DFT results

HSE06 on r2SCAN geometries run on a-InGaZnO4 obtained at a quenching rate of 3 K ps⁻¹, Ga atom (bonded to 4 O; 1.83 Å from the defect) at an O vacancy with one H 4.4 Å away (charge +1; as H on metal; the missing O was bonded to 2 Ga and 1 Zn; the metals nearest to the vacant site are Ga at 1.8 Å, Ga at 2.0 Å, Zn at 2.7 Å, Zn at 2.9 Å and Zn at 3.2 Å) (remark: such values missed their lab check; a learned potential made the glass) finished: C_Q(⁷¹Ga) = 27.6 MHz